DFT results

When CsRb₅Au₂Br₄ (space group #12) ((001)-plane biaxial strain: -1.5%) is calculated with r2SCAN meta-GGA, the calculated minimum direct energy gap is 3.540 eV.
When AlTe (space group #42) is calculated with r²SCAN+D4, the calculated minimum direct energy gap is 2.306 eV.